{"formula": "interstitial C near the SiO2/4H-SiC interfaces on both polar faces (model 3)", "case": "Si-face (0001) 4H-SiC/a-SiO2 interface 1, 1.3 Å on the SiO2 side, bonded to 1 O + 1 Si in the +2 state and to 1 O + 2 Si in the -2 state", "xc": "DFT-HSE06", "remark": "one site in one model; one charge is only metastable; includes a wider rearrangement of the stack; this method missed its lab check; includes rebonding", "vertical transition level for charge +2 to +1 above the VBM of 4H-SiC [eV]": 1.59, "Franck-Condon relaxation energy in charge state +1 after the vertical transition from +2 [eV]": 1.71, "mass-weighted atomic displacement on charge capture or emission, ΔQ (+2/+1) [amu^½ Å]": 5.6}